Computed values

formula & symmetry & theory & result \\
\hline
LaAlTa2O8 & Cm & r²SCAN & mean distance from Ta to its 5 nearest neighbours 1.956 Å \\
monoclinic aluminum tantalum niobium oxide Al2TaNbO8 & Cm & r²SCAN & mean distance from Ta to its 5 nearest neighbours 1.945 Å; mean distance from Nb to its 5 nearest neighbours 1.946 Å \\
orthorhombic vanadium tantalum niobium oxide V2TaNbO8 & Pmm2 & GGA-PBEsol & mean distance from Ta to its 5 nearest neighbours 1.949 Å \\